Computed values

Task: estimate the r²SCAN-L result for Fe7Ni2 in P-3m1, #164.
Answer: density of states N(E) averaged over approximately E_F ± 0.2 eV 0.952 states/eV per atom, near-E_F spin polarization -67.40 % and largest single-site spin moment (m_max) 2.788 Bohr magnetons

Task: estimate the HSE12s+SOC result for the (11-20) facet of HgBiAs in R3m, #160 (10.0 Å film).
Answer: theoretical smallest valence-to-conduction band gap at the same k-point 0.657 eV

Task: estimate the HSE06 result for Te replacing As (next to 4 In) in In4Ga3As3Sb4 in P1, #1 (1 in 6).
Answer: theoretical energy gap between occupied and unoccupied states 0.000 eV

Q: What does r²SCAN give for Al substituting for Zr in ZrTiSe4 in P2/m (1 in 4) (remark: doubtful: it includes the strain energy of another functional's geometry)?
A: The substitution energy is 2.86 eV.

Task: estimate the PBEsol result for neutral antisite Al on the Cu sublattice in Ti3CuAl2 in P2/m, #10 (24-atom cell).
Answer: density of states N(E) averaged over approximately E_F ± 0.4 eV 0.922 states/eV per atom

Task: estimate the PBEsol result for the (100) surface of Ag2SiS3 in Cmc21 (17.1 Å film).
Answer: E_surf 0.15 J/m²

Q: What does PBEsol give for RuO2 in P42/mnm?
A: The density of states N(E) averaged over approximately E_F ± 0.4 eV is 0.686 states/eV per atom.

Q: What does optB88-vdW give for a (001) film of Nb2VC2 (about 11 Å thick (on the ordered crystal's own axes))?
A: The work function φ is 3.53 eV.

Q: What does r²SCAN+D3(BJ) give for a neutral vacancy on the Se sublattice (site 5 of 8) in ZrSn4S2Se8 in P1, #1 (30-atom cell, from the pure elements)?
A: The formation enthalpy is 2.48 eV.

Task: estimate the PBEsol result for ordered CuCNSe0.5S0.5 in Cm, #8.
Answer: average volume per atom 17.8 Å³ per atom

Q: What does r²SCAN give for Nb replacing Sc in Sc2CoAl8 in P4/mmm, #123 (1 in 8)?
A: The density of states N(E) averaged over approximately E_F ± 0.4 eV is 0.313 states/eV per atom.

Q: What does PBEsol give for the (11-20) surface of La2AsTe in R-3m (11.0 Å film)?
A: The E_surf is 1.02 J/m².

Task: estimate the PET-OMat-S (machine-learned potential) result for the (110) facet of WTi3Mo2C6 in C2/m, #12 (8.6 Å film).
Answer: E_surf 1.90 J/m²

Task: estimate the MS1 result for W2Mo8Cr in C2/m, #12.
Answer: density of states N(E) averaged over approximately E_F ± 0.4 eV 0.597 states/eV per atom

Task: estimate the r²SCAN result for ordered SrAg2Te0.5S1.5 in Amm2, #38.
Answer: conduction-band effective mass 0.18 m₀

Task: estimate the PBEsol result for the (11-20) facet of GaB3N3P in P3m1, #156 (7.2 Å film).
Answer: electron affinity χ 3.93 eV

Task: estimate the MACE-MPA-0 (machine-learned potential) result for Ni substituting for Ir in V2MoIr in Fm-3m (1 in 8).
Answer: substitution energy 1.25 eV

Q: What does HSE06 give for the (10-10) facet of CrIr2Pd in R-3m, #166 (7.7 Å film)?
A: The theoretical electronic band gap is 0.00 eV.

Task: estimate the PBEsol result for the (111) facet of Y2FeGa6 in Fm-3m, #225 (14.8 Å film).
Answer: mean nearest-neighbour distance 2.538 Å, film thickness (nucleus to nucleus) 12.91 Å and shortest interatomic distance 2.393 Å

Task: estimate the r²SCAN+D3(BJ) result for a sheet of P in P-3m1 (2 layers).
Answer: electron affinity χ 4.46 eV

Task: estimate the r²SCAN result for FeCoNi2 in Pm, #6.
Answer: volumetric mass density 8.803 g/cm3, mean nearest-neighbour distance 2.443 Å, cell length a 5.169 Å, b-axis lattice constant 3.276 Å, lattice parameter c 8.175 Å and conventional unit-cell parameter β 108.4 deg

Q: What does PBEsol give for a neutral Ba interstitial in BaGeOsO6 in P312, #149 (27-atom cell)?
A: The density of states N(E) averaged over approximately E_F ± 0.4 eV is 0.542 states/eV per atom.

Task: estimate the HISS result for the (110) facet of IrPdCuGa in F-43m, #216 (8.4 Å film).
Answer: density of states N(E) averaged over approximately E_F ± 0.2 eV 0.290 states/eV per atom

Q: What does HSE06 give for the (010) surface of PtAu4Ag in Cmc21 (14.8 Å film)?
A: The work function φ is 4.97 eV.

Q: What does PBEsol give for Zr replacing Sc in Y5Sc4In4 in P-1, #2 (1 in 8)?
A: The density of states N(E) averaged over approximately E_F ± 0.4 eV is 1.086 states/eV per atom.

Task: estimate the v2-sregTM result for VCrIrSi in F-43m, #216.
Answer: density of states N(E) averaged over approximately E_F ± 0.2 eV 0.360 states/eV per atom and mean Fermi speed 2.290 10⁵ m/s

Q: What does r²SCAN give for a neutral vacancy on the Zr sublattice in HfZrMnFe in F-43m, #216 (32-atom cell) (remark: doubtful: the cell may not be fully relaxed)?
A: The density of states N(E) averaged over approximately E_F ± 0.4 eV is 0.935 states/eV per atom, the near-E_F spin polarization is -34.46 %, the total spin moment per cell is 25.06 Bohr magnetons and the largest single-site spin moment (m_max) is 3.307 Bohr magnetons.

Task: estimate the r²SCAN-L result for a neutral Mg vacancy (site 1 of 5) in CaMg14Zr in P4/mmm (32-atom cell, from the pure elements) (remark: doubtful: it includes the strain energy of another functional's geometry).
Answer: formation enthalpy 1.10 eV

Q: What does r²SCAN give for Ti replacing Sc (13-fold site) in Sc3Ge2 in R-3, #148 (1 in 18)?
A: The substitution energy is 0.64 eV.

Task: estimate the r²SCAN result for BeZnCuGaS4 in I-4, #82.
Answer: average volume per atom 17.8 Å³ per atom

Task: estimate the PBEsol result for Zr2TiNbN4 in P4mm, #99.
Answer: second-order elastic constant C33 577.1 GPa, second-order elastic constant C44 121.0 GPa, Poisson's ratio (Voigt–Reuss–Hill average) 0.257, aggregate compressional wave velocity V_P 8.347 km s⁻¹, polycrystalline shear wave velocity 4.777 km s⁻¹ and θ_D from elastic constants 712.2 K

Q: What does HSE06 give for the (110) facet of Sr2HgGe in Fm-3m, #225 (10.9 Å film)?
A: The ionisation energy is 2.94 eV.